## Ni₃Fe₃Si₂ (space group #47), -2% (100) biaxial strain
GGA-PBEsol results
density of electronic states g(E) within roughly 0.2 eV on either side of the Fermi level: 0.699 states/eV per atom
spin polarisation in the vicinity of the Fermi level: -61.08 %
max. atomic spin moment m_s: 2.078 μ_B

## Cu₂AgGe (space group #6), under uniaxial strain of -4.5% in the [010] direction
GGA-PBE results
density of electronic states g(E) within roughly 0.2 eV on either side of the Fermi level: 0.287 states/eV per atom
axial stress under uniaxial loading (tensile positive): -2.788 GPa

## NbLi₄O₄ (space group #87), under uniaxial strain of -1.5% in the [100] direction
GGA-PBEsol results
remark: doubtful
density of electronic states g(E) within roughly 0.2 eV on either side of the Fermi level: 0.028 states/eV per atom

## Cu2Te (space group Fm-3m)
revPBE+D3 results
remark: doubtful
density of electronic states g(E) within roughly 0.2 eV on either side of the Fermi level: 0.057 states/eV per atom

## Zr2NbGe6 (space group C222), on the lattice of Ta2NbGe6
GGA-PBE results
density of electronic states g(E) within roughly 0.2 eV on either side of the Fermi level: 0.289 states/eV per atom

## TiReS3Te (space group P3m1)
r2SCAN+rVV10 results
density of electronic states g(E) within roughly 0.2 eV on either side of the Fermi level: 0.703 states/eV per atom

## B2 YIn (space group #221)
r²SCAN results
density of electronic states g(E) within roughly 0.2 eV on either side of the Fermi level: 0.477 states/eV per atom
average Fermi velocity: 4.850 10⁵ m/s

## TiYO₂S (space group #123), fixed PrTiO₂S cell
GGA-PBE results
density of electronic states g(E) within roughly 0.2 eV on either side of the Fermi level: 0.367 states/eV per atom

## VTaHfC3 (space group P3m1)
r²SCAN results
density of electronic states g(E) within roughly 0.2 eV on either side of the Fermi level: 0.254 states/eV per atom

## face-centered cubic titanium
r²SCAN results
density of electronic states g(E) within roughly 0.2 eV on either side of the Fermi level: 1.552 states/eV per atom
average Fermi velocity: 3.514 10⁵ m/s
Hill-averaged shear modulus G_H: 38.83 GPa
Hill-averaged Young's modulus: 104.5 GPa
C11: 135.6 GPa
C12: 101.8 GPa
expt.: Ti (P63/mmc): shear modulus = 43.8 GPa (293 K); Ti (hcp, P63/mmc): Young's modulus = 117 GPa

## FeNi (space group #166)
GGA-PBE results
density of electronic states g(E) within roughly 0.2 eV on either side of the Fermi level: 0.899 states/eV per atom
average Fermi velocity: 3.522 10⁵ m/s
spin polarisation in the vicinity of the Fermi level: -45.07 %
max. atomic spin moment m_s: 2.397 μ_B
expt.: Fe0.5Ni0.5 (alloy, Fm-3m): ordered moment = 2.6 μB (for Fe, neutron diffraction and magnetometry)

## ReNbSe₄ (space group #187)
vdW-DF-cx results
density of electronic states g(E) within roughly 0.2 eV on either side of the Fermi level: 0.735 states/eV per atom